Computed values

PET-MAD-S 1.6 (machine-learned potential) predicts that Cd₃Se₃O₁₀ (#4) (biaxial ε∥ = -4.5%, (010) plane) has a ΔE vs. the undeformed cell of 18.31 meV atom⁻¹ and a mean in-plane normal stress in the tension-positive convention of -4.902 GPa.
LDA predicts that WMoS₂Te₂ (#187) (biaxial ε∥ = -0.8%, (101̄0) plane) has a ΔE vs. the undeformed cell of 1.111 meV atom⁻¹ and a mean in-plane normal stress in the tension-positive convention of -0.976 GPa.
PET-MAD-S 1.6 (machine-learned potential) gives ordered Sc₀.₈Al₀.₂N (#71) (biaxial ε∥ = +2.4%, (010) plane) a ΔE vs. the undeformed cell of 16.73 meV atom⁻¹ and a mean in-plane normal stress in the tension-positive convention of 9.743 GPa.
MACE-MPA-0 (machine-learned potential) gives Co3PtSi4 (R3) (+3.6% shear strain between [0001] and [1-100]) a ΔE vs. the undeformed cell of 3.556 meV atom⁻¹ and a tangential stress of 2.721 GPa.